When ordered Mg₀.₅Cd₀.₂₅Zn₀.₂₅O [R-3m, rhombohedral] is calculated with MACE-MPA-0 (machine-learned potential), the bulk modulus is 146 GPa.